First-principles data

Q: What does PET-OMAD-S (machine-learned potential) give for cubic Sc4Sb3As [Pm-3m]?
A: The transverse acoustic velocity vT in polycrystalline form is 2.650 km/s and the Debye characteristic temperature from elastic data is 307.4 K.

Q: What does PET-MAD-S 1.6 (machine-learned potential) give for triclinic InGaAlBAsN3 [P1]?
A: The transverse acoustic velocity vT in polycrystalline form is 3.732 km/s and the Debye characteristic temperature from elastic data is 531.8 K.